Calculated properties

| compound | symmetry | case | functional | remark | frequency at which the cumulative κ$_{L}$ reaches 50% of its total [THz] | phonon MFP at 50% thermal conductivity accumulation [nm] |
|---|---|---|---|---|---|---|
| zinc-blende GaSb | F-43m | C on Sb's site, charge -1, no free-carrier scattering, 1e20 defects/cm³, 300 K, relaxation-time approximation | HSE06 (partly with r²SCAN force constants) + T-matrix and Boltzmann transport | the same calculation in r2SCAN missed its lab check on dopants that give free carriers; the defect's scattering is probably a little low | 1.1 | 610 |
| zinc-blende GaP | F-43m | interstitial O, neutral, 1e20 defects/cm³, 300 K, relaxation-time approximation | r²SCAN + T-matrix and Boltzmann transport | this method missed its lab check; rough, as an atom is too loosely held to be harmonic | 1.8 | 550 |
| C | Fd-3m | interstitial Al, charge +2, 1 unpaired electron, no free-carrier scattering, 1e20 defects/cm³, 300 K, relaxation-time approximation | PBEsol (partly with r²SCAN force constants) + T-matrix and Boltzmann transport | the same calculation in r2SCAN missed its lab check on dopants that give free carriers; leaves out scattering by the defect's spin or reorientation; from a small supercell, whose images affect the defect strongly | 4.4 | 2600 |
| alpha-Ga2O3 | R-3c | As on Ga's site, charge +2, no free-carrier scattering, 1e20 defects/cm³, 300 K, relaxation-time approximation | HSE06 (partly with r²SCAN force constants) + T-matrix and Boltzmann transport | the same calculation in r2SCAN missed its lab check on dopants that give free carriers; the defect's scattering is probably a little low | 2.5 | 60 |
| wurtzite GaN | - | chlorine substituting for nitrogen, charge state +2, free-carrier scattering neglected, defect concentration 1 × 10²⁰ cm⁻³, T = 300 K, RTA | PBEsol (partly with r²SCAN force constants) + T-matrix and Boltzmann transport | the same calculation in r2SCAN missed its lab check on dopants that give free carriers; the defect's scattering is probably a little low | 2.0 | 980 |
| cubic BN | F-43m | zinc substituting for boron, charge state -1, free-carrier scattering neglected, defect concentration 1 × 10²⁰ cm⁻³, T = 300 K, RTA | PBEsol (partly with r²SCAN force constants) + T-matrix and Boltzmann transport | the same calculation in r2SCAN missed its lab check on dopants that give free carriers; the defect's scattering is probably a little low | 11 | 92 |
| wurtzite InN | P6$_{3}$mc | phosphorus substituting for indium, charge state +2, free-carrier scattering neglected, defect concentration 1 × 10²⁰ cm⁻³, T = 300 K, RTA | HSE06 (partly with r²SCAN force constants) + T-matrix and Boltzmann transport | the same calculation in r2SCAN missed its lab check on dopants that give free carriers; the defect's scattering is probably a little low | 1.5 | 590 |
| cubic In$_{2}$O$_{3}$ | - | lanthanum substituting for indium, RTA solution at 300 K, 1×10²⁰ uncharged defects per cm³ on C2 indium positions | PBEsol (partly with r²SCAN force constants) + T-matrix and Boltzmann transport | the same calculation in r2SCAN missed its lab check | 1.3 | 110 |